Calculated properties

| formula | space group | system | functional | remark | result |
|---|---|---|---|---|---|
| capture of a free electron by vapor-phase WOCl4(OH2) with dissociation to WOCl4⁻ + H2O | - | - | B2GP-PLYP-D3(BJ)//ωB97X-D3(BJ) | not checked against measurements | thermochemical reaction threshold ΔE(0 K) -2.89 eV |
| NH2/NH-terminated β-Si3N4(0001) with 6.0 NH2 nm⁻² and 6.0 NH nm⁻² | - | surface N atom (bonded to Si, and to Mo of the adsorbate; accepting an H bond from N; level with the adsorbate-free surface's top heavy atom) beside the adsorbed product of the step N-MoF5* + NH3 → N-MoF4(NH2)* + HF (earlier: MoF6 binds at N-H and loses F as HF), coverage 0.67 per nm² | r²SCAN ΔSCF on r²SCAN+rVV10 geometries | its lab check passed, but had no case like this; the product may have lower forms; less sure, as electrons probably drifted into a level that the hole pulls down | E_B(N 1s) (adsorbate-free surface E_vac = 0, calibrated to one experimental line) 400.77 eV; XPS chemical shift of N 1s from the substrate component 0.35 eV; ΔBE_final(N 1s) vs. substrate peak -0.43 eV |
| wurtzite InN | P63mc | Ga on In's site, neutral | r²SCAN | - | on-site spring constant k_min of gallium in the most compliant direction 14.2 eV/Å²; middle eigenvalue of the on-site force-constant matrix of Ga 14.6 eV/Å²; Ga self-force constant along the stiffest principal axis 14.6 eV/Å² |
| stepped H-covered Si(001)-(2×1) with SB steps of the nonrebonded type | - | reaction SiHCl(g) + H* → SiH2Cl* (insertion in a surface bond) at a surface Si atom at a step's edge, 4.73 nm² cell | transition-state theory on ωB97M-V//r²SCAN+rVV10 | not checked against measurements | log10 of the rate in s⁻¹ per unoccupied site for gas-phase reactant at 1 Torr crossing the barrier at 400 °C 3.3; log10 of the rate in s⁻¹ per unoccupied site for gas-phase reactant at 1 Torr crossing the barrier at 600 °C 2.9; log10 of the rate in s⁻¹ per unoccupied site for gas-phase reactant at 1 Torr crossing the barrier at 800 °C 2.7; log10 of the rate in s⁻¹ per unoccupied site for gas-phase reactant at 1 Torr crossing the barrier at 1000 °C 2.5; log10 of the rate coefficient in s⁻¹ for crossing the barrier out of the adsorbed state at 400 °C 10.5; log10 of the rate coefficient in s⁻¹ for crossing the barrier out of the adsorbed state at 600 °C 11.0 |